DFT results

Formula & Symmetry & System & Method & Result \\
\hline
ordered AlAs₀.₅P₀.₅ & R3m, rhombohedral & - & AMSET without the carriers' screening of phonons (r2SCAN's bands fitted to HSE06's, with spin-orbit coupling) & AMSET-calculated electron mobility μe at 600 K 120 cm²/Vs; n-type PF_max at 600 K calculated with AMSET 24.5 μW/(cm K²); AMSET thermopower at n = 10¹⁹ cm⁻³ and T = 600 K -341 μV K⁻¹; maximum n-type thermoelectric figure of merit at 600 K for an assumed κL 0.89; second-best-axis μn at 600 K computed with AMSET 121 cm²/Vs; polar optical phonon scattering rate of electrons in the pure crystal at 600 K 39.0 per ps \\
Rb₃SeS₂ & P6̄2m, hexagonal & - & AMSET without the carriers' screening of phonons (r2SCAN's bands fitted to HSE06's, with spin-orbit coupling) & AMSET-calculated electron mobility μe at 600 K 5 cm²/Vs; n-type PF_max at 600 K calculated with AMSET 6.0 μW/(cm K²); AMSET thermopower at n = 10¹⁹ cm⁻³ and T = 600 K -457 μV K⁻¹; maximum n-type thermoelectric figure of merit at 600 K for an assumed κL 0.31; second-best-axis μn at 600 K computed with AMSET 0.0 cm²/Vs; polar optical phonon scattering rate of electrons in the pure crystal at 600 K 712.2 per ps \\
ZnBeSe₂ & I4̄2d, tetragonal & - & AMSET without the carriers' screening of phonons (r2SCAN's bands fitted to HSE06's, with spin-orbit coupling) & AMSET-calculated electron mobility μe at 600 K 60 cm²/Vs; n-type PF_max at 600 K calculated with AMSET 14.9 μW/(cm K²); AMSET thermopower at n = 10¹⁹ cm⁻³ and T = 600 K -300 μV K⁻¹; maximum n-type thermoelectric figure of merit at 600 K for an assumed κL 0.44; second-best-axis μn at 600 K computed with AMSET 66 cm²/Vs; polar optical phonon scattering rate of electrons in the pure crystal at 600 K 92.0 per ps \\
chalcopyrite CuAlS₂ & I4̄2d, tetragonal & temperature: 600, carriers: electrons, doping: 19 & AMSET, without screening, in r2SCAN with spin-orbit coupling & AMSET-calculated electron mobility μe at 600 K 56 cm²/Vs; AMSET thermopower at n = 10¹⁹ cm⁻³ and T = 600 K -357 μV K⁻¹; n-type PF_max at 600 K calculated with AMSET 22.3 μW/(cm K²) \\
BaSr3Bi2O & I4mm & temperature: 600, bands: hse06, carriers: electrons, doping: 19 & AMSET without the carriers' screening of phonons (r2SCAN's bands fitted to HSE06's, with spin-orbit coupling) & AMSET-calculated electron mobility μe at 600 K 41 cm²/Vs; second-best-axis μn at 600 K computed with AMSET 58 cm²/Vs; ratio of POP to total scattering rate for electrons in the pristine crystal at T = 600 K 96 %; polar optical phonon scattering rate of electrons in the pure crystal at 600 K 164.1 per ps; μe (n = 10¹⁹ cm⁻³, 600 K, AMSET) 35 cm²/Vs; electrical conductivity σ calculated with AMSET for 10¹⁹ cm⁻³ electron doping at 600 K 57 S/cm \\
Ba₄In₂Te₂Se₅ & Imm2, orthorhombic & temperature: 600, bands: hse06, carriers: electrons, doping: 19 & AMSET without the carriers' screening of phonons (r2SCAN's bands fitted to HSE06's, with spin-orbit coupling) & AMSET-calculated electron mobility μe at 600 K 11 cm²/Vs; second-best-axis μn at 600 K computed with AMSET 6 cm²/Vs; ratio of POP to total scattering rate for electrons in the pristine crystal at T = 600 K 96 %; polar optical phonon scattering rate of electrons in the pure crystal at 600 K 364.5 per ps; μe (n = 10¹⁹ cm⁻³, 600 K, AMSET) 10 cm²/Vs; electrical conductivity σ calculated with AMSET for 10¹⁹ cm⁻³ electron doping at 600 K 16 S/cm \\
Sb₂S₃ & Pnma, orthorhombic & - & AMSET without the carriers' screening of phonons (r2SCAN's bands fitted to HSE06's, with spin-orbit coupling) & AMSET-calculated electron mobility μe at 600 K 11 cm²/Vs; n-type PF_max at 600 K calculated with AMSET 8.0 μW/(cm K²); AMSET thermopower at n = 10¹⁹ cm⁻³ and T = 600 K -396 μV K⁻¹; maximum n-type thermoelectric figure of merit at 600 K for an assumed κL 0.38; second-best-axis μn at 600 K computed with AMSET 6 cm²/Vs; polar optical phonon scattering rate of electrons in the pure crystal at 600 K 253.2 per ps \\
HgZn₂Se₃ & Cc, monoclinic & - & AMSET without the carriers' screening of phonons (r2SCAN's bands fitted to HSE06's, with spin-orbit coupling) & AMSET-calculated electron mobility μe at 600 K 166 cm²/Vs; n-type PF_max at 600 K calculated with AMSET 3.7 μW/(cm K²); AMSET thermopower at n = 10¹⁹ cm⁻³ and T = 600 K -132 μV K⁻¹; maximum n-type thermoelectric figure of merit at 600 K for an assumed κL 0.19; second-best-axis μn at 600 K computed with AMSET 164 cm²/Vs; polar optical phonon scattering rate of electrons in the pure crystal at 600 K 85.7 per ps \\
BeZnSi₂As₄ & I4̄, tetragonal & - & AMSET without the carriers' screening of phonons (r2SCAN's bands fitted to HSE06's, with spin-orbit coupling) & AMSET-calculated electron mobility μe at 600 K 222 cm²/Vs; n-type PF_max at 600 K calculated with AMSET 60.3 μW/(cm K²); AMSET thermopower at n = 10¹⁹ cm⁻³ and T = 600 K -392 μV K⁻¹; maximum n-type thermoelectric figure of merit at 600 K for an assumed κL 1.73; second-best-axis μn at 600 K computed with AMSET 210 cm²/Vs; polar optical phonon scattering rate of electrons in the pure crystal at 600 K 18.3 per ps \\
half-Heusler TiPdSn & - & - & AMSET without the carriers' screening of phonons (r2SCAN's bands fitted to HSE06's, with spin-orbit coupling) & AMSET-calculated electron mobility μe at 600 K 57 cm²/Vs; n-type PF_max at 600 K calculated with AMSET 67.7 μW/(cm K²); AMSET thermopower at n = 10¹⁹ cm⁻³ and T = 600 K -463 μV K⁻¹; maximum n-type thermoelectric figure of merit at 600 K for an assumed κL 1.73; second-best-axis μn at 600 K computed with AMSET 57 cm²/Vs; polar optical phonon scattering rate of electrons in the pure crystal at 600 K 34.5 per ps \\
La₃SbN₂ & P2₁/m, monoclinic & temperature: 600, bands: hse06, carriers: electrons, doping: 19 & AMSET without the carriers' screening of phonons (r2SCAN's bands fitted to HSE06's, with spin-orbit coupling) & AMSET-calculated electron mobility μe at 600 K 9 cm²/Vs; second-best-axis μn at 600 K computed with AMSET 11 cm²/Vs; ratio of POP to total scattering rate for electrons in the pristine crystal at T = 600 K 95 %; polar optical phonon scattering rate of electrons in the pure crystal at 600 K 244.1 per ps; μe (n = 10¹⁹ cm⁻³, 600 K, AMSET) 9 cm²/Vs; electrical conductivity σ calculated with AMSET for 10¹⁹ cm⁻³ electron doping at 600 K 14 S/cm \\
Ba₂ZnSb₂ & Ibam, orthorhombic & - & AMSET without the carriers' screening of phonons (r2SCAN's bands fitted to HSE06's, with spin-orbit coupling) & AMSET-calculated electron mobility μe at 600 K 9 cm²/Vs; n-type PF_max at 600 K calculated with AMSET 10.8 μW/(cm K²); AMSET thermopower at n = 10¹⁹ cm⁻³ and T = 600 K -423 μV K⁻¹; maximum n-type thermoelectric figure of merit at 600 K for an assumed κL 0.43; second-best-axis μn at 600 K computed with AMSET 7 cm²/Vs; polar optical phonon scattering rate of electrons in the pure crystal at 600 K 217.5 per ps \\
MgHg₂Se₃ & Imm2, orthorhombic & - & AMSET without the carriers' screening of phonons (r2SCAN's bands fitted to HSE06's, with spin-orbit coupling) & AMSET-calculated electron mobility μe at 600 K 148 cm²/Vs; n-type PF_max at 600 K calculated with AMSET 2.9 μW/(cm K²); AMSET thermopower at n = 10¹⁹ cm⁻³ and T = 600 K -124 μV K⁻¹; maximum n-type thermoelectric figure of merit at 600 K for an assumed κL 0.15; second-best-axis μn at 600 K computed with AMSET 140 cm²/Vs; polar optical phonon scattering rate of electrons in the pure crystal at 600 K 104.0 per ps \\
ordered AlSb₀.₁₂₅As₀.₈₇₅ & F4̄3m, cubic & - & AMSET without the carriers' screening of phonons (r2SCAN's bands fitted to HSE06's, with spin-orbit coupling) & AMSET-calculated electron mobility μe at 600 K 160 cm²/Vs; n-type PF_max at 600 K calculated with AMSET 13.9 μW/(cm K²); AMSET thermopower at n = 10¹⁹ cm⁻³ and T = 600 K -237 μV K⁻¹; maximum n-type thermoelectric figure of merit at 600 K for an assumed κL 0.43; second-best-axis μn at 600 K computed with AMSET 160 cm²/Vs; polar optical phonon scattering rate of electrons in the pure crystal at 600 K 33.5 per ps \\
Na₂AuSb & Cmcm, orthorhombic & - & AMSET without the carriers' screening of phonons (r2SCAN's bands fitted to HSE06's, with spin-orbit coupling) & AMSET-calculated electron mobility μe at 600 K 78 cm²/Vs; n-type PF_max at 600 K calculated with AMSET 16.3 μW/(cm K²); AMSET thermopower at n = 10¹⁹ cm⁻³ and T = 600 K -295 μV K⁻¹; maximum n-type thermoelectric figure of merit at 600 K for an assumed κL 0.62; second-best-axis μn at 600 K computed with AMSET 30 cm²/Vs; polar optical phonon scattering rate of electrons in the pure crystal at 600 K 90.2 per ps \\
wurtzite GaN & - & - & AMSET without the carriers' screening of phonons (r2SCAN's bands fitted to HSE06's, with spin-orbit coupling) & AMSET-calculated electron mobility μe at 600 K 171 cm²/Vs; n-type PF_max at 600 K calculated with AMSET 4.0 μW/(cm K²); AMSET thermopower at n = 10¹⁹ cm⁻³ and T = 600 K -165 μV K⁻¹; maximum n-type thermoelectric figure of merit at 600 K for an assumed κL 0.20; second-best-axis μn at 600 K computed with AMSET 168 cm²/Vs; polar optical phonon scattering rate of electrons in the pure crystal at 600 K 44.0 per ps \\
Cu₂MgGeSe₄ & I4̄2m, tetragonal & - & AMSET without the carriers' screening of phonons (r2SCAN's bands fitted to HSE06's, with spin-orbit coupling) & AMSET-calculated electron mobility μe at 600 K 319 cm²/Vs; n-type PF_max at 600 K calculated with AMSET 8.3 μW/(cm K²); AMSET thermopower at n = 10¹⁹ cm⁻³ and T = 600 K -171 μV K⁻¹; maximum n-type thermoelectric figure of merit at 600 K for an assumed κL 0.39; second-best-axis μn at 600 K computed with AMSET 294 cm²/Vs; polar optical phonon scattering rate of electrons in the pure crystal at 600 K 27.3 per ps \\
CuZn3InS5 & P1 & - & AMSET without the carriers' screening of phonons (r2SCAN's bands fitted to HSE06's, with spin-orbit coupling) & AMSET-calculated electron mobility μe at 600 K 88 cm²/Vs; n-type PF_max at 600 K calculated with AMSET 4.2 μW/(cm K²); AMSET thermopower at n = 10¹⁹ cm⁻³ and T = 600 K -194 μV K⁻¹; maximum n-type thermoelectric figure of merit at 600 K for an assumed κL 0.21; second-best-axis μn at 600 K computed with AMSET 84 cm²/Vs; polar optical phonon scattering rate of electrons in the pure crystal at 600 K 83.0 per ps \\
MgCd₂ZnSe₄ & I4̄2m, tetragonal & temperature: 600, bands: hse06, carriers: electrons, doping: 19 & AMSET without the carriers' screening of phonons (r2SCAN's bands fitted to HSE06's, with spin-orbit coupling) & AMSET-calculated electron mobility μe at 600 K 106 cm²/Vs; second-best-axis μn at 600 K computed with AMSET 105 cm²/Vs; ratio of POP to total scattering rate for electrons in the pristine crystal at T = 600 K 96 %; polar optical phonon scattering rate of electrons in the pure crystal at 600 K 96.8 per ps; μe (n = 10¹⁹ cm⁻³, 600 K, AMSET) 82 cm²/Vs; electrical conductivity σ calculated with AMSET for 10¹⁹ cm⁻³ electron doping at 600 K 131 S/cm \\
ordered SrSe₀.₅S₀.₅ & R3̄m, rhombohedral & - & AMSET without the carriers' screening of phonons (r2SCAN's bands fitted to HSE06's, with spin-orbit coupling) & AMSET-calculated electron mobility μe at 600 K 12 cm²/Vs; n-type PF_max at 600 K calculated with AMSET 8.1 μW/(cm K²); AMSET thermopower at n = 10¹⁹ cm⁻³ and T = 600 K -382 μV K⁻¹; maximum n-type thermoelectric figure of merit at 600 K for an assumed κL 0.34; second-best-axis μn at 600 K computed with AMSET 12 cm²/Vs; polar optical phonon scattering rate of electrons in the pure crystal at 600 K 342.1 per ps \\
La₃Cu₃Bi₄ & I4̄3d, cubic & - & AMSET without the carriers' screening of phonons (r2SCAN's bands fitted to HSE06's, with spin-orbit coupling) & AMSET-calculated electron mobility μe at 600 K 232 cm²/Vs; n-type PF_max at 600 K calculated with AMSET 42.0 μW/(cm K²); AMSET thermopower at n = 10¹⁹ cm⁻³ and T = 600 K -248 μV K⁻¹; maximum n-type thermoelectric figure of merit at 600 K for an assumed κL 1.02; second-best-axis μn at 600 K computed with AMSET 232 cm²/Vs; polar optical phonon scattering rate of electrons in the pure crystal at 600 K 20.9 per ps \\
stannite-type CuZn₂InS₄ & - & - & AMSET without the carriers' screening of phonons (r2SCAN's bands fitted to HSE06's, with spin-orbit coupling) & AMSET-calculated electron mobility μe at 600 K 108 cm²/Vs; n-type PF_max at 600 K calculated with AMSET 4.6 μW/(cm K²); AMSET thermopower at n = 10¹⁹ cm⁻³ and T = 600 K -186 μV K⁻¹; maximum n-type thermoelectric figure of merit at 600 K for an assumed κL 0.23; second-best-axis μn at 600 K computed with AMSET 109 cm²/Vs; polar optical phonon scattering rate of electrons in the pure crystal at 600 K 72.9 per ps \\
CdSe & P3₂21, trigonal & - & AMSET without the carriers' screening of phonons (r2SCAN's bands fitted to HSE06's, with spin-orbit coupling) & AMSET-calculated electron mobility μe at 600 K 80 cm²/Vs; n-type PF_max at 600 K calculated with AMSET 2.3 μW/(cm K²); AMSET thermopower at n = 10¹⁹ cm⁻³ and T = 600 K -136 μV K⁻¹; maximum n-type thermoelectric figure of merit at 600 K for an assumed κL 0.12; second-best-axis μn at 600 K computed with AMSET 79 cm²/Vs; polar optical phonon scattering rate of electrons in the pure crystal at 600 K 175.4 per ps \\
ordered Hg₀.₂₅Cd₀.₇₅S & P4̄3m, cubic & - & AMSET without the carriers' screening of phonons (r2SCAN's bands fitted to HSE06's, with spin-orbit coupling) & AMSET-calculated electron mobility μe at 600 K 82 cm²/Vs; n-type PF_max at 600 K calculated with AMSET 2.9 μW/(cm K²); AMSET thermopower at n = 10¹⁹ cm⁻³ and T = 600 K -163 μV K⁻¹; maximum n-type thermoelectric figure of merit at 600 K for an assumed κL 0.15; second-best-axis μn at 600 K computed with AMSET 82 cm²/Vs; polar optical phonon scattering rate of electrons in the pure crystal at 600 K 123.1 per ps \\
Cd3Zn2TeSe4 & Imm2 & - & AMSET without the carriers' screening of phonons (r2SCAN's bands fitted to HSE06's, with spin-orbit coupling) & AMSET-calculated electron mobility μe at 600 K 172 cm²/Vs; n-type PF_max at 600 K calculated with AMSET 4.3 μW/(cm K²); AMSET thermopower at n = 10¹⁹ cm⁻³ and T = 600 K -142 μV K⁻¹; maximum n-type thermoelectric figure of merit at 600 K for an assumed κL 0.21; second-best-axis μn at 600 K computed with AMSET 171 cm²/Vs; polar optical phonon scattering rate of electrons in the pure crystal at 600 K 75.5 per ps \\
Th₂N₂S & P3̄m1, trigonal & - & AMSET without the carriers' screening of phonons (r2SCAN's bands fitted to HSE06's, with spin-orbit coupling) & AMSET-calculated electron mobility μe at 600 K 14 cm²/Vs; n-type PF_max at 600 K calculated with AMSET 6.2 μW/(cm K²); AMSET thermopower at n = 10¹⁹ cm⁻³ and T = 600 K -312 μV K⁻¹; maximum n-type thermoelectric figure of merit at 600 K for an assumed κL 0.23; second-best-axis μn at 600 K computed with AMSET 17 cm²/Vs; polar optical phonon scattering rate of electrons in the pure crystal at 600 K 171.6 per ps \\
SbAs₃Se₆ & P2₁/m, monoclinic & - & AMSET without the carriers' screening of phonons (r2SCAN's bands fitted to HSE06's, with spin-orbit coupling) & AMSET-calculated electron mobility μe at 600 K 31 cm²/Vs; n-type PF_max at 600 K calculated with AMSET 6.1 μW/(cm K²); AMSET thermopower at n = 10¹⁹ cm⁻³ and T = 600 K -300 μV K⁻¹; maximum n-type thermoelectric figure of merit at 600 K for an assumed κL 0.32; second-best-axis μn at 600 K computed with AMSET 18 cm²/Vs; polar optical phonon scattering rate of electrons in the pure crystal at 600 K 164.1 per ps \\
CaAg₂GeS₄ & P4̄2m, tetragonal & temperature: 600, carriers: electrons, doping: 19 & AMSET, without screening, in r2SCAN with spin-orbit coupling & AMSET-calculated electron mobility μe at 600 K 31 cm²/Vs; AMSET thermopower at n = 10¹⁹ cm⁻³ and T = 600 K -306 μV K⁻¹; n-type PF_max at 600 K calculated with AMSET 6.3 μW/(cm K²) \\
AgGaTeS & Cc & - & AMSET without the carriers' screening of phonons (r2SCAN's bands fitted to HSE06's, with spin-orbit coupling) & AMSET-calculated electron mobility μe at 600 K 180 cm²/Vs; AMSET thermopower at n = 10¹⁹ cm⁻³ and T = 600 K -164 μV K⁻¹; second-best-axis μn at 600 K computed with AMSET 175 cm²/Vs; polar optical phonon scattering rate of electrons in the pure crystal at 600 K 52.5 per ps; ratio of POP to total scattering rate for electrons in the pristine crystal at T = 600 K 92 %; electrical conductivity σ calculated with AMSET for 10¹⁹ cm⁻³ electron doping at 600 K 208 S/cm \\
chalcopyrite CuGaS₂ & I4̄2d, tetragonal & - & AMSET without the carriers' screening of phonons (r2SCAN's bands fitted to HSE06's, with spin-orbit coupling) & AMSET-calculated electron mobility μe at 600 K 156 cm²/Vs; n-type PF_max at 600 K calculated with AMSET 6.1 μW/(cm K²); AMSET thermopower at n = 10¹⁹ cm⁻³ and T = 600 K -190 μV K⁻¹; maximum n-type thermoelectric figure of merit at 600 K for an assumed κL 0.30; second-best-axis μn at 600 K computed with AMSET 153 cm²/Vs; polar optical phonon scattering rate of electrons in the pure crystal at 600 K 46.5 per ps \\
Cu2MgSnS4 & P-42m & - & AMSET without the carriers' screening of phonons (r2SCAN's bands fitted to HSE06's, with spin-orbit coupling) & AMSET-calculated electron mobility μe at 600 K 117 cm²/Vs; n-type PF_max at 600 K calculated with AMSET 13.9 μW/(cm K²); AMSET thermopower at n = 10¹⁹ cm⁻³ and T = 600 K -271 μV K⁻¹; maximum n-type thermoelectric figure of merit at 600 K for an assumed κL 0.56; second-best-axis μn at 600 K computed with AMSET 117 cm²/Vs; polar optical phonon scattering rate of electrons in the pure crystal at 600 K 46.0 per ps \\
Sb2TeS2 & C2/m & - & AMSET without the carriers' screening of phonons (r2SCAN's bands fitted to HSE06's, with spin-orbit coupling) & AMSET-calculated electron mobility μe at 600 K 23 cm²/Vs; n-type PF_max at 600 K calculated with AMSET 5.1 μW/(cm K²); AMSET thermopower at n = 10¹⁹ cm⁻³ and T = 600 K -287 μV K⁻¹; maximum n-type thermoelectric figure of merit at 600 K for an assumed κL 0.23; second-best-axis μn at 600 K computed with AMSET 21 cm²/Vs; polar optical phonon scattering rate of electrons in the pure crystal at 600 K 202.8 per ps \\